DFT results

compound, case, functional, remark, minimum energy thermochemically required for the reaction at 0 K [eV]
the gas-phase dissociative ionization e⁻ + AlH2(iPr) → AlH2 + iPr⁺ + 2 e⁻, -, CCSD(T)//ωB97X-D3(BJ), not checked against measurements, 10.46
reaction C2H3Cl(g) + e⁻ → C2H3(g) + Cl⁻(g), parent molecule: chloroethylene, r2SCAN-D4//ωB97X-D3(BJ), not checked against measurements, 0.34
dipolar dissociation (DD) channel e⁻ + MoO2F2 → O⁻ + [MoOF2]⁺ + e⁻ (gas phase), -, r2SCAN-D4//ωB97X-D3(BJ), not checked against measurements, 14.52
gas-phase dissociative electron attachment e⁻ + AsH(NHMe)2 → AsH(NHMe) + NHMe⁻, -, r2SCAN-D4//ωB97X-D3(BJ), not checked against measurements, 2.08
reaction Hf(SiH3)Cl3(g) + e⁻ → Hf(SiH3)Cl2(g) + Cl⁻(g), -, PBE0-D3(BJ)//ωB97X-D3(BJ), not checked against measurements, 1.87
gas-phase dissociative electron attachment e⁻ + GaH2(OtBu) → GaH2⁻ + OtBu, -, CCSD(T)//ωB97X-D3(BJ), not checked against measurements, 3.04
gas-phase dissociative ionization e⁻ + ReO3Me → ReO2Me + O⁺ + 2 e⁻, -, ωB97M-V//ωB97X-D3(BJ), not checked against measurements, 20.13
the gas-phase dissociative electron attachment e⁻ + GaMe2(NC4H8) → GaMe2 + NC4H8⁻, ligand: pyrrolidino, PBE0-D3(BJ)//ωB97X-D3(BJ), not checked against measurements, 2.79
gas-phase ion-pair formation e⁻ + GeCl2(OMe2) → GeCl2⁻ + Me2O⁺ + e⁻, -, PBE0-D3(BJ)//ωB97X-D3(BJ), not checked against measurements, 8.76
gas-phase ion-pair formation e⁻ + SiH(NHMe) → SiH⁻ + NHMe⁺ (rearranged) + e⁻, -, r2SCAN-D4//ωB97X-D3(BJ), not checked against measurements, 8.85
gas-phase dissociative ionization e⁻ + SiEt → Si⁺ + C2H5 + 2 e⁻, -, r2SCAN-D4//ωB97X-D3(BJ), not checked against measurements, 10.91
gas-phase dissociative electron attachment e⁻ + GeMe3(NHtBu) → GeMe2(NHtBu)⁻ + CH3, -, B2GP-PLYP-D3(BJ)//ωB97X-D3(BJ), not checked against measurements, 1.98
dipolar dissociation (DD) channel e⁻ + WO2H → O⁻ + [W(O)H]⁺ + e⁻ (gas phase), -, B2GP-PLYP-D3(BJ)//ωB97X-D3(BJ), not checked against measurements, 13.95
dissociative electron attachment to gas-phase FeI2(CO)2 yielding FeI(CO)2⁻ + I, -, B2GP-PLYP-D3(BJ)//ωB97X-D3(BJ), not checked against measurements; a ground state's spin is unsure, -0.02
the gas-phase dissociative electron attachment e⁻ + HfOF → HfF + O⁻, -, CCSD(T)//ωB97X-D3(BJ), not checked against measurements, 5.81
the gas-phase dissociative electron attachment e⁻ + CH3CHF → CH3CF + H⁻, parent molecule: 1-fluoroethyl radical, B2GP-PLYP-D3(BJ)//ωB97X-D3(BJ), not checked against measurements, 3.29